Computed values

ordered HfS0.5Se0.5Te (P3m1, No. 156) by rev-vdW-DF2 => DOS within ~0.4 eV of EF 0.199 states/eV per atom
HfFeGe (P31m), neutral Ge vacancy (next to 3 Fe and 6 Hf), 27-atom cell by DFT (PBEsol) (remark: doubtful) => DOS within ~0.4 eV of EF 0.772 states/eV per atom, spin polarization near the Fermi level -9.06 %, M_tot per cell 1.758 Bohr magnetons, maximum spin magnetic moment on a single atom 1.029 Bohr magnetons
ordered Ti0.5Zr0.5N (P4/mmm, No. 123), neutral interstitial B (B_i), simulation box of 32 atoms by DFT (PBE) => DOS within ~0.4 eV of EF 0.370 states/eV per atom
CGeSi4 (P3m1, No. 156), Bi atom occupying a Ge lattice site (Bi_Ge), 1 out of 4 by GFN1-xTB (tight binding) => DOS within ~0.4 eV of EF 0.187 states/eV per atom
SnTe4Zr (P2/m, No. 10), neutral Sn interstitial (Sn_i), simulation box of 24 atoms by PBE+D3(BJ) => DOS within ~0.4 eV of EF 0.447 states/eV per atom
BiGa2Sb (R3m, No. 160) by optB86b-vdW => DOS within ~0.4 eV of EF 0.103 states/eV per atom
CGeSi2 (P-4m2, No. 115), neutral antisite Ge on the Si sublattice (Ge_Si) (next to 2 C), simulation box of 32 atoms by GFN1-xTB (tight binding) => DOS within ~0.4 eV of EF 0.054 states/eV per atom
SnGe2 (P3m1) by r2SCAN+rVV10 => DOS within ~0.4 eV of EF 0.057 states/eV per atom
NbS2Se2W (P-6m2, No. 187), N atom occupying a Se lattice site (N_Se), 12.5% N substitution by DFT (PBE) => DOS within ~0.4 eV of EF 0.348 states/eV per atom
C4NbSi3 (P3m1, No. 156), neutral C vacancy (V_C) (site 2 of 4), simulation box of 32 atoms by r2SCAN meta-GGA => DOS within ~0.4 eV of EF 0.281 states/eV per atom
N6Nb5V (P-6, No. 174) by DFT-LDA => DOS within ~0.4 eV of EF 0.229 states/eV per atom
TaMoS4 (P-6m2) by PBE+D3(BJ) => DOS within ~0.4 eV of EF 0.331 states/eV per atom
Cu2Sb2Sr (P4/nmm, No. 129), neutral Cu vacancy (V_Cu) (5-fold site), simulation box of 30 atoms by DFT (PBEsol) => DOS within ~0.4 eV of EF 0.324 states/eV per atom
SnGe6C (P3m1) by GFN1-xTB (tight binding) => DOS within ~0.4 eV of EF 0.187 states/eV per atom
AgMg (R-3m, No. 166), Zn atom occupying a Mg lattice site (Zn_Mg), 12.5% Zn substitution by DFT (PBE) => DOS within ~0.4 eV of EF 0.294 states/eV per atom
FeIn2S4 (I41/amd), Cl substituting for S, 1 in 16 by PW91 => DOS within ~0.4 eV of EF 0.401 states/eV per atom, spin polarization near the Fermi level -96.08 %, M_tot per cell 15 Bohr magnetons, maximum spin magnetic moment on a single atom 3.086 Bohr magnetons